Computed values

compound	symmetry	system	theory	remark	result
Cu2Pd3O8	Imm2	-	HSE	-	computed bandgap energy 0.00 eV
ZrPtIn	F-43m	-	r²SCAN	-	cell volume per atom 22.0 A^3/atom
Mo5Cr4	I4/mmm	neutral chromium vacancy defect (VCr), 27-site supercell	HISS	doubtful	density of electronic states g(E) within roughly 0.4 eV on either side of the Fermi level 0.490 states/eV per atom
Mg5Ag4Cu	P4/mmm	neutral silver vacancy defect (VAg) (8-fold site), 40-atom cell, μ_i = μ_i(pure element)	r2SCAN+D4	doubtful: it includes the strain energy of another functional's geometry	E_f 0.88 eV
In6AlSb7	Cm	Pb substituting for In (site 4 of 6), 1 in 18	HSEsol	doubtful	total magnetization of the cell 0.500 μ_B; largest local magnetic moment (spin contribution) 0.049 μ_B
δ-Pd2Al3	-	(11-20)-oriented surface, film thickness 8.4 Å	r²SCAN	-	average nearest-neighbor distance ⟨d_NN⟩ 2.516 Å; film thickness measured between the outermost atomic centers 6.351 Å; smallest interatomic separation 2.499 Å
Sr2Ag	Pnma	(001)-oriented surface, film thickness 11.1 Å	r²SCAN	-	WF 2.54 eV
Sn4Sb3Te	Cmmm	neutral tin vacancy defect (VSn) (next to 5 Sb and 1 Te), 32-site supercell	HSE	-	density of electronic states g(E) within roughly 0.4 eV on either side of the Fermi level 0.423 states/eV per atom
Ru3Rh2Co5	P3m1	-	MACE-MPA-0 (machine-learned potential)	-	Hill-averaged shear modulus G_H 120.1 GPa; Hill-averaged Young's modulus 307.6 GPa; c11 430.1 GPa; c12 166.3 GPa; c13 126.6 GPa; c33 410.4 GPa
TaMn4Al3	P4/mmm	Zr substituting for Ta, 1 in 4	HISS	-	density of electronic states g(E) within roughly 0.4 eV on either side of the Fermi level 0.313 states/eV per atom; spin polarization P close to the Fermi level -17.67 %; total magnetization of the cell 50.75 μ_B; largest local magnetic moment (spin contribution) 3.894 μ_B
Zr3NbGa2C2	P3m1	(11-20)-oriented surface, film thickness 6.5 Å	GGA-PBEsol	-	surface energy γ 2.21 J/m²
Ba3SiCl2	Immm	tellurium substituting for chlorine (TeCl), 1-in-10 replacement	r2SCAN+D3(BJ)+SOC	doubtful: it includes the strain energy of another functional's geometry	substitution energy E_sub 1.06 eV
Lu5Tl3	P63/mcm	neutral thallium vacancy defect (VTl), 32-site supercell	HSE	-	density of electronic states g(E) within roughly 0.4 eV on either side of the Fermi level 0.634 states/eV per atom
ZrFeNi3Pd	R3m	-	EAM (force field)	-	cell volume per atom 13.3 A^3/atom
BaAl2S2Se2	Cccm	neutral interstitial lithium atom (Li_i), 42-atom cell, μ_i = μ_i(pure element)	r2SCAN+rVV10	doubtful: it includes the strain energy of another functional's geometry	E_f 0.75 eV
Ta2CoSi2	C2/m	(100)-oriented surface, film thickness 8.4 Å	r²SCAN	-	surface energy γ 2.65 J/m²
Sr4SbTe3	Pm-3m	bismuth substituting for antimony (BiSb), 1-in-4 replacement	HSE	-	density of electronic states g(E) within roughly 0.4 eV on either side of the Fermi level 0.473 states/eV per atom
TaNbC2	P-1	neutral C vacancy (site 5 of 5), 32-atom cell, from the pure elements	r²SCAN	-	E_f 0.46 eV
silicon phosphide	P-3m1	neutral silicon vacancy defect (VSi), 36-site supercell	r2SCAN+D3(BJ)	-	mean radial displacement of the defect's first coordination shell (positive outward) -0.597 Å; maximum atomic displacement in the host lattice 1.131 Å
W4SeS7	Cm	-	rev-vdW-DF2	-	cell volume per atom 18.3 A^3/atom
MoPt2Cu	P4/mmm	(110)-oriented surface, film thickness 5.8 Å	HSE	-	density of electronic states g(E) within roughly 0.2 eV on either side of the Fermi level 0.426 states/eV per atom
BaCaGe	Pnma	bismuth substituting for calcium (BiCa), 1-in-8 replacement	MACE-MPA-0 (machine-learned potential)	-	substitution energy E_sub 0.42 eV
Co2AgAl4	R3m	(11-20)-oriented surface, film thickness 7.0 Å	r²SCAN	-	density of electronic states g(E) within roughly 0.2 eV on either side of the Fermi level 0.486 states/eV per atom; spin polarization P close to the Fermi level -27.61 %; largest local magnetic moment (spin contribution) 1.807 μ_B
Mn2SCl2	C2/m	neutral sulfur antisite on the chlorine site (SCl), 30-site supercell	HSE	-	computed largest energy gap near the Fermi level 2.139 eV; computed energy gap between occupied and unoccupied states 0.970 eV; total magnetization of the cell 1 μ_B; largest local magnetic moment (spin contribution) 4.547 μ_B